Task: estimate the r2SCAN+U result for LiFe₂F₆ (P2₁, No. 4) (element: Li).
Answer: average lithium binding energy Eb 4.21 eV per atom, average voltage for full Li extraction 4.21 V, relative volume increase over the lattice with all lithium extracted 0.5 %, energy above competing phases after complete Li removal 98 meV/atom and energy above hull (E_hull) of the Li-free host framework 98 meV/atom

Task: estimate the DFT (r2SCAN) result for Mo₄NiB₃ (I4/mcm, No. 140).
Answer: volume per atom 11 Å³/atom

Q: What does PBE+U give for monoclinic double perovskite Lu₂NiMnO₆?
A: The ΔHf is -2.7 eV per atom.

Task: estimate the DFT (PBE) result for TlBSe₂ (C2/m, No. 12).
Answer: calculated energy gap 1.0 eV

Experiment gives Fe3O4 (Fd-3m) a formation enthalpy of -1118.4 kJ/mol.
Q: What does DFT (r2SCAN) give for triiron tetraoxide (Fe₃O₄) (I4₁md, No. 109)?
A: The ΔHf is -1.6 eV per atom.

Task: estimate the DFT (PBEsol) result for La₂MgSb₄ (P4̄m2, No. 115) (compare: elements).
Answer: volume V from the PBE functional revised for solids (PBEsol) 29.65 Å³/atom and energy of formation ΔEf (GGA-PBEsol) -0.837 eV per atom

Task: estimate the r2SCAN+rVV10 result for CuCr₂Te₃Br (Ima2, No. 46).
Answer: volume per atom 25 Å³/atom

Task: estimate the r2SCAN+rVV10 result for BaCuO2 (Cmcm).
Answer: min(E_non-FM) − EFM -6 meV per magnetic atom

Experimentally, UAs2 (P4/nmm) has a bulk modulus of 101 GPa.
Task: estimate the DFT (r2SCAN) result for uranium diarsenide (UAs₂) (P4/nmm, No. 129).
Answer: bulk elastic modulus 86 GPa

Task: estimate the DFT (r2SCAN) result for Ta2Cr3Fe (P63/mmc).
Answer: ΔHf 0.0 eV per atom

Task: estimate the r2SCAN+U+rVV10 result for KFeBr4 (I-42m).
Answer: total magnetic moment per atom 0.8 Bohr magnetons per atom

Task: estimate the DFT (r2SCAN) result for Cs2MnCrO4 (I-4).
Answer: calculated smallest direct gap 1.80 eV

Q: What does DFT (PBE) give for Ta2Cr3Al15 (Fmmm)?
A: The bulk elastic modulus is 116 GPa.

Q: What does hybrid DFT (HSE06) give for Cs₂HgSnSe₄ (I4̄2m, No. 121)?
A: The calculated smallest direct gap is 2.42 eV.

Task: estimate the spin-polarised G₀W₀@r2SCAN (with PBEsol+U's spin-orbit coupling added) result for AgCoF₃ (R3̄c, No. 167) (start: r²SCAN).
Answer: r2SCAN+G0W0 band gap with SOC 3.17 eV, conduction band edge spin splitting (r2SCAN+G0W0 with SOC) 0.00 eV and onset of unoccupied d states measured from the conduction band bottom (G0W0+SOC, r2SCAN starting point) 2.31 eV

Q: What does r2SCAN+U give for CoMnF₈ (P1̄, No. 2)?
A: The ρ is 3.70 g/cc.